Simulation summary

Q: What does HSE06 hybrid DFT give for LuCo3 [R-3m, No. 166]?
A: The local spin moment on Lu is 0.32 μ_B and the local spin moment on Co is 2.07 μ_B.

Task: estimate the optB88-vdW result for hcp lutetium.
Answer: local spin moment on Lu 0.00 μ_B